[r2SCAN] KW₄N₆ (Pmm2, #25): bulk modulus = 153 GPa
[r2SCAN] Mo₃In (Pm3̄n, #223): bulk modulus = 223 GPa
[r2SCAN] Ir2Si3S3 (R-3): bulk modulus = 148 GPa
[r2SCAN] KBaLaSiO₅ (Ima2, #46): bulk modulus = 88 GPa
[r2SCAN] LaHf₂NbN₄ (R3̄m, #166): bulk modulus = 232 GPa
[r2SCAN] SmIrIn (P6̄2m, #189): bulk modulus = 115 GPa
[r2SCAN] Ba2CdSeO6 (Fm-3m): bulk modulus = 130 GPa
[r2SCAN] La3SmSi4O5N6 (P213): bulk modulus = 130 GPa